Computed values

crystal; space group; system; functional; result
Sn₄AuK₃; Pmmn, #59; Bi-for-Sn substitution (site 2 of 2), 1 in 16; DFT (r2SCAN); substitution energy 0.18 eV
W₁₄TaZr; Cmmm, #65; -; DFT (r2SCAN); density of states within about 0.4 eV of the Fermi level 0.382 states/eV per atom